First-principles data

CsRb$_2$PF$_6$ in R3 by PBEsol → total (electronic + ionic) dielectric constant 11.9
Zr-Zn-In compound Zr$_2$ZnIn in Cmmm by PET-OMAD-S (machine-learned potential) → lowest Γ-point phonon frequency excluding acoustic modes (imaginary reported as negative) 46.53 cm-1
Au$_3$Ga$_3$SSe$_5$ in Cm by r²SCAN (remark: doubtful: it includes the strain energy of another functional's geometry) → ΔH$_f$ -0.31 eV atom⁻¹
Ba2IrCu in R3m, at 0.5 GPa by SOGGA11 → atomic volume 38.0 Å^3/atom
HgHfF6 in R-3 by SevenNet-0+D3(BJ) (machine-learned potential) (remark: doubtful: it relaxed to a cell whose proportions differ from the given one's by over 8%) → atomic volume 16.3 Å^3/atom
Ga3AlN2P2 in P3m1, +1.5% uniaxial strain along [11-20], other dimensions held by PET-OMat-S (machine-learned potential) → elastic strain energy 1.717 meV atom⁻¹, σ$_{uniaxial}$ (tensile > 0) 2.312 GPa
tantalum tungsten molybdenum silicide TaW$_2$MoSi$_8$ in Pmmm by HSE06 → atomic volume 13.6 Å^3/atom
Ge3S3Se2Te in P3m1, on the lattice of Hf3S3Se2Te by HSE06 → calculated E$_{gap}$ 0.00 eV
hafnium nickel silicide HfNi$_2$Si$_2$ in I4/mmm by r²SCAN (remark: without LO-TO splitting) → maximum zone-center phonon frequency (no LO-TO splitting) 516 cm-1
AsTeCl in C2/m by PET-OMat-S+D3(BJ) (machine-learned potential) → atomic volume 26.9 Å^3/atom
4H-ZnS, -0.8% strain applied along the [0001] axis by r²SCAN → unit cell dimension a 3.815 Å, lattice parameter c 12.36 Å, calculated density 4.154 g/cc, average nearest-neighbour interatomic distance 2.327 Å, distance from zinc to the closest atom in its first coordination shell 2.325 Å, largest Zn–ligand distance in the first coordination shell 2.332 Å; vs experiment: unstrained ZnS (4H, P63mc): a = 3.82, c = 12.48 Å; unstrained ZnS (wurtzite 2H, P63mc): density 4.084 g/cm³ (X-ray density)
KMgPCl$_6$ in P312 by PBEsol (remark: without LO-TO splitting) → maximum zone-center phonon frequency (no LO-TO splitting) 371 cm-1